First-principles data

Formula  System  Functional  Shortest nonbonded distance from adsorbate N to surface C [Å]  Largest change in N-N bond length on adsorption [Å]
N<sub>2</sub> adsorbed on a freestanding graphene sheet  0.77 intact molecules per nm²  r2SCAN+rVV10  3.35  0.001